HSE gives a defect pair of fluorine in an interstitial position and hafnium replacing silicon in alpha-quartz SiO2 in No. 154 (overall spin moment 1 μB when the defect charge is 0, 0 μB when it is -1, metastable arrangement when it is -1) (remark: the carrier changes its orbital on the way; such barriers missed their lab check, and real ones can be far lower) a classical electron trapping barrier from configuration-coordinate potential energy curves, defect charge 0 before capture of 1.46 eV, an electron capture barrier from Marcus theory (initial charge state 0) of 2.46 eV and a Marcus barrier for hole capture in charge state -1 of 0.01 eV.
DD-r2SCAN gives a vacancy on the silicon sublattice in tetragonal ZrSiO4 in No. 141 (overall spin moment 1 μB when the defect charge is -1, 0 μB when it is -2, metastable arrangement when it is -1) (remark: one charge is never the lowest (negative U); from an extrapolated curve; such barriers missed their lab check, and real ones can be far lower) a classical activation energy for hole capture at charge -2, from the CC diagram of 0.76 eV.
HISS predicts that iron in an interstitial position in baddeleyite-type HfO2 (M_tot = 3 μ_B at q = +3, M_tot = 4 μ_B at q = +2) (remark: a lower electronic state was found; the host also self-traps holes; such barriers missed their lab check, and real ones can be far lower) has a classical activation energy for hole capture at charge +2, from the CC diagram of 0.09 eV and a Marcus barrier for hole capture in charge state +2 of 0.07 eV.
HISS gives rhenium replacing indium in cubic In2O3 (In sublattice position coordinated by 6 O atoms, mean separation 2.19 Å, total spin magnetization 0 μB (charge state +4), 1 μB (charge state +3)) (remark: the host also self-traps holes; such barriers missed their lab check, and real ones can be far lower) a classical activation energy for hole capture at charge +3, from the CC diagram of 0.00 eV and a Marcus barrier for hole capture in charge state +3 of 0.00 eV.
r²SCAN predicts that nitrogen replacing oxygen in rutile GeO2 in No. 136 (overall spin moment 0 μB when the defect charge is +5, 1 μB when it is +4, metastable arrangement when it is +5) (remark: it has rearranged away from the named sites; the same atoms are lower as another defect; an unsure charge correction; one charge would lose its carrier to a band; such barriers missed their lab check, and real ones can be far lower) has a classical activation energy for hole capture at charge +4, from the CC diagram of 0.96 eV.
DD-r2SCAN gives a defect pair of fluorine in an interstitial position and phosphorus replacing nitrogen in wurtzite GaN (M_tot = 1 μ_B at q = 0, M_tot = 0 μ_B at q = -1) (remark: one charge is never the lowest (negative U); from an extrapolated curve; such barriers missed their lab check, and real ones can be far lower) a classical activation energy for hole capture at charge -1, from the CC diagram of 0.26 eV.
HSE predicts that Hf on Si's site next to a vacancy of N in beta-Si3N4 in P63/m (on the N site with 3 Si neighbours at a mean 1.74 Å, net spin 1 μB at charge -2 and 0 μB at charge -3) (remark: such barriers missed their lab check, and real ones can be far lower) has a classical electron trapping barrier from configuration-coordinate potential energy curves, defect charge -2 before capture of 0.09 eV and an electron capture barrier from Marcus theory (initial charge state -2) of 0.11 eV.
HISS gives a defect pair of hydrogen in an interstitial position and nitrogen replacing oxygen in monoclinic ZnGaInO4 in No. 10 (ordered cation arrangement, at the O site with 2 Ga and 2 Zn nearest neighbours, mean distance 2.03 Å, net magnetization 1 μB in charge state +3 and 0 μB in charge state +2, metastable structure in charge state +2) (remark: one charge is never the lowest (negative U); the pair isn't bound at some charges; such barriers missed their lab check, and real ones can be far lower) a classical electron trapping barrier from configuration-coordinate potential energy curves, defect charge +3 before capture of 0.12 eV, an electron capture barrier from Marcus theory (initial charge state +3) of 0.13 eV, a classical activation energy for hole capture at charge +2, from the CC diagram of 0.00 eV and a Marcus barrier for hole capture in charge state +2 of 0.00 eV.
DD-r2SCAN predicts that a defect pair of substitutional selenium and substitutional sulfur in diamond cubic Si in No. 227 (M_tot = 1 μ_B at q = +1, M_tot = 0 μ_B at q = 0) (remark: depends on the cell's size; from an extrapolated curve; such barriers missed their lab check, and real ones can be far lower) has a classical electron trapping barrier from configuration-coordinate potential energy curves, defect charge +1 before capture of 0.72 eV.
DD-r2SCAN predicts that a defect pair of a vacancy on the silicon sublattice and antisite carbon on the silicon sublattice in 4H-SiC (Si(h) and Si(k) sites, total magnetization 2 μ_B (q = -2) and 1 μ_B (q = -3)) (remark: the spin is unsure; from an extrapolated curve; such barriers missed their lab check, and real ones can be far lower) has a classical electron trapping barrier from configuration-coordinate potential energy curves, defect charge -2 before capture of 0.02 eV.
DD-r2SCAN gives gallium replacing magnesium in rocksalt MgO (M_tot = 1 μ_B at q = 0, M_tot = 0 μ_B at q = -1) (remark: one charge is never the lowest (negative U); from an extrapolated curve; such barriers missed their lab check, and real ones can be far lower) a classical electron trapping barrier from configuration-coordinate potential energy curves, defect charge 0 before capture of 0.02 eV.
HSE gives interstitial H in Cu2O in Pn-3m (net spin 0 μB at charge +1 and 1 μB at charge 0, in a metastable form at charge +1) (remark: such barriers missed their lab check, and real ones can be far lower) a classical activation energy for hole capture at charge 0, from the CC diagram of 0.12 eV and a Marcus barrier for hole capture in charge state 0 of 0.10 eV.
HISS gives a vacancy on the sulfur sublattice in cubic ZnS (M_tot = 1 μ_B at q = +1, M_tot = 0 μ_B at q = 0) (remark: one charge is never the lowest (negative U); one vibration describes it poorly; such barriers missed their lab check, and real ones can be far lower) a classical electron trapping barrier from configuration-coordinate potential energy curves, defect charge +1 before capture of 0.32 eV, an electron capture barrier from Marcus theory (initial charge state +1) of 0.13 eV and a Marcus barrier for hole capture in charge state 0 of 0.02 eV.
HSE gives vanadium (V, which isn't a vacancy) on Zr's site in monoclinic ZrO2 in P21/c (net spin 1 μB at charge +2 and 0 μB at charge +1) (remark: the same atoms are lower as another defect; the host also self-traps holes; such barriers missed their lab check, and real ones can be far lower) a classical activation energy for hole capture at charge +1, from the CC diagram of 0.11 eV.
HSE gives iron replacing hafnium in ZrHfO4 in No. 7 (M_tot = 6 μ_B at q = 0, M_tot = 5 μ_B at q = -1) (remark: the same atoms are lower as another defect; the spin is unsure; the host also self-traps holes; from an extrapolated curve; such barriers missed their lab check, and real ones can be far lower) a classical activation energy for hole capture at charge -1, from the CC diagram of 0.02 eV and a Marcus barrier for hole capture in charge state -1 of 0.02 eV.
HSE predicts that a defect pair of a vacancy on the oxygen sublattice and lithium replacing gallium in β-Ga2O3 (O site: 3-fold Ga coordination, mean distance 1.91 Å, Ga site: 6-fold O coordination, mean distance 2.00 Å, net moment 1 μB (q = -1) and 0 μB (q = -2), metastable geometry for q = -2) (remark: one charge is never the lowest (negative U); the host also self-traps holes; from an extrapolated curve; such barriers missed their lab check, and real ones can be far lower) has a classical activation energy for hole capture at charge -2, from the CC diagram of 0.72 eV.